Computed values

Task: estimate the MGGAC result for the (100) surface plane of Ag₈In₂Sn (space group C2/m) (film thickness 14.3 Å) (remark: doubtful).
Answer: near-Fermi-level density of states (DOS, window half-width ≈ 0.2 eV) 0.350 states/eV per atom

Q: What does HSE06 give for the (0001) surface of RhCo3 (space group P63/mmc) (4.1 Å film) (remark: doubtful: the cells may be in different spin or electronic states, so their differences needn't come from the stated change)?
A: The near-Fermi-level density of states (DOS, window half-width ≈ 0.2 eV) is 0.444 states/eV per atom, the spin polarization near the Fermi level is -39.54 % and the maximum site-projected spin moment is 2.272 Bohr magnetons.

Q: What does LDA give for MoRuVW (space group F4̄3m)?
A: The near-Fermi-level density of states (DOS, window half-width ≈ 0.2 eV) is 0.988 states/eV per atom and the mean carrier speed at the Fermi energy is 3.418 10⁵ m/s.

Q: What does HSE06 give for the (001) surface plane of Sb₂Ti₈Zn (space group C2/m) (film thickness 19.1 Å)?
A: The near-Fermi-level density of states (DOS, window half-width ≈ 0.2 eV) is 0.699 states/eV per atom.

Q: What does optB86b-vdW give for P₂TiW (space group P3̄m1)?
A: The near-Fermi-level density of states (DOS, window half-width ≈ 0.2 eV) is 0.449 states/eV per atom and the mean carrier speed at the Fermi energy is 3.247 10⁵ m/s.

Task: estimate the HSE06 result for AuPt₄ (space group I4/m).
Answer: near-Fermi-level density of states (DOS, window half-width ≈ 0.2 eV) 0.849 states/eV per atom

Task: estimate the PBEsol result for the (100) surface plane of FeNiTi₄ (space group Cmmm) (film thickness 8.4 Å).
Answer: near-Fermi-level density of states (DOS, window half-width ≈ 0.2 eV) 1.084 states/eV per atom

Task: estimate the HSE12s result for a (100)-oriented film of MgRh₂Zn₂ (around 14 Å in thickness, indices relative to the ordered structure's axes, outermost Zn exchanged for In).
Answer: near-Fermi-level density of states (DOS, window half-width ≈ 0.2 eV) 0.282 states/eV per atom

Task: estimate the HSE03+SOC result for a (001)-oriented film of SiTaZr (around 7 Å in thickness, indices relative to the ordered structure's axes, outermost Zr exchanged for Ti).
Answer: near-Fermi-level density of states (DOS, window half-width ≈ 0.2 eV) 0.571 states/eV per atom

Q: What does mTASK give for the (110) surface of Ru2Co3Al5 (space group P4/mmm) (8.2 Å film)?
A: The near-Fermi-level density of states (DOS, window half-width ≈ 0.2 eV) is 0.527 states/eV per atom.

Q: What does r2SCAN give for the (110) surface of MnPd3Ga2 (space group P4/mmm) (6.6 Å film) (remark: doubtful)?
A: The near-Fermi-level density of states (DOS, window half-width ≈ 0.2 eV) is 0.398 states/eV per atom.

Q: What does LDA give for the (110) surface plane of Co₂ScTi (space group Fm3̄m) (film thickness 4.3 Å)?
A: The near-Fermi-level density of states (DOS, window half-width ≈ 0.2 eV) is 0.973 states/eV per atom and the maximum site-projected spin moment is 0.000 Bohr magnetons.